CsHgBrICl [P2₁/m] / PBEsol (remark: doubtful: the cell and its end members may not have kept one structure) / ΔH_mix relative to CsHgBrI₂ (P21/m) and CsHgBrCl₂ (P21/m): -4.650 meV per atom
Cs₂Hg₂Br₂ICl₃ [Pm] / HSE06 (remark: doubtful: it relaxed to a cell whose proportions differ from the given one's by over 8%) / ΔH_mix relative to CsHgBrI₂ (P21/m) and CsHgBrCl₂ (P21/m): 1.725 meV per atom